{"formula": "Ti5In3", "sg": "P6_3/mcm, #193", "xc": "DFT-r2SCAN", "total magnetic moment per atom [Bohr magnetons per atom]": 0.03}
{"formula": "Sc3Ir", "sg": "Cmcm", "case": "(010) surface", "xc": "r2SCAN+rVV10", "γ_surf [J m-2]": 1.24}